Calculated properties

r²SCAN run on orthorhombic Ag2ZnSnS4 (AZTS) (No. 20) finished: mass per unit volume = 4.55 g cm⁻³, energy above the lowest-energy combination of other phases = 49 meV per atom, cohesive energy Ec = 3.24 eV/atom; vs measured: Ag2ZnSnS4 (pirquitasite, I-4): density 4.822 g/cm³ (calculated from X-ray cell, X-ray diffraction)